Simulation summary

cubic Pu1 Tl3 (Pm-3m), +3% biaxial strain in the (111) plane by DFT (LDA) → density of states N(E) averaged over approximately EF ± 0.4 eV 1.833 states/eV per atom, maximum local spin moment 5.284 Bohr magnetons, energy difference ΔE with respect to the unstrained lattice 16.21 meV per atom, average in-plane stress (σxx + σyy)/2 (tensile > 0) 3.219 GPa
monoclinic C18H8N4Te2 (C2/m), at 1 GPa by PBEsol+D3(BJ) → density of states N(E) averaged over approximately EF ± 0.4 eV 0.161 states/eV per atom
trigonal Mo2 Se8 Ta1 V1 (P3m1), +0.75% uniaxial strain along [11-20] by DFT (LDA) → density of states N(E) averaged over approximately EF ± 0.4 eV 0.329 states/eV per atom, spin polarisation in the vicinity of the Fermi level -9.13 %, maximum local spin moment 0.871 Bohr magnetons
orthorhombic As1 Sb1 (Pmma), Pmma order with 33% unlike pairs by r2SCAN+D3(BJ) (remark: doubtful) → density of states N(E) averaged over approximately EF ± 0.4 eV 0.177 states/eV per atom
orthorhombic Ge2 Hf2 Pd4 Si2 Zr1 (Immm), on the lattice of Hf2ZrNi4Ge2Si2 by DFT-PBEsol → density of states N(E) averaged over approximately EF ± 0.4 eV 0.263 states/eV per atom, isotropic shear modulus μ (Hill approximation) 127.9 GPa, aggregate Young's modulus Y (VRH) 336.8 GPa, VRH Poisson's ratio 0.317, longitudinal wave speed cL in a polycrystal 6.437 km/s, vt (polycrystal) 3.335 km/s
cubic Ag1 Ti1 (Fd-3m) by AM05 → density of states N(E) averaged over approximately EF ± 0.4 eV 1.569 states/eV per atom, spin polarisation in the vicinity of the Fermi level -0.64 %, maximum local spin moment 0.697 Bohr magnetons
orthorhombic Ga1 Gd2 Ge1 Ni8 (Immm) by DFT-PBEsol → density of states N(E) averaged over approximately EF ± 0.4 eV 0.650 states/eV per atom, spin polarisation in the vicinity of the Fermi level 1.69 %, maximum local spin moment 6.952 Bohr magnetons
trigonal Al6 Os1 Re1 U4 (P-3m1) by PBEsol+SOC → density of states N(E) averaged over approximately EF ± 0.4 eV 1.747 states/eV per atom, maximum local spin moment 1.604 Bohr magnetons, magnitude of the largest atomic orbital magnetic moment 1.098 Bohr magnetons
monoclinic Sb1 Se4 Te1 (C2/c), +1.5% biaxial strain in the (001) plane, other dimensions held by r2SCAN+D3(BJ) → density of states N(E) averaged over approximately EF ± 0.4 eV 0.370 states/eV per atom, energy difference ΔE with respect to the unstrained lattice 3.789 meV per atom, average in-plane stress (σxx + σyy)/2 (tensile > 0) 1.510 GPa
tetragonal Ga1 Pt4 Sn1 Y4 (P4/m) by DFT-PBEsol → density of states N(E) averaged over approximately EF ± 0.4 eV 0.565 states/eV per atom
trigonal Co3 Cu5 Pt4 (P3m1), -1.5% uniaxial strain along [11-20] by DFT-PBEsol → density of states N(E) averaged over approximately EF ± 0.4 eV 0.745 states/eV per atom, spin polarisation in the vicinity of the Fermi level -32.91 %, maximum local spin moment 1.832 Bohr magnetons, energy difference ΔE with respect to the unstrained lattice 2.776 meV per atom, uniaxial normal stress (compression negative) -4.843 GPa
orthorhombic Au2 Bi1 In3 Pd10 (Pmmm) by DFT-PBEsol → density of states N(E) averaged over approximately EF ± 0.4 eV 0.337 states/eV per atom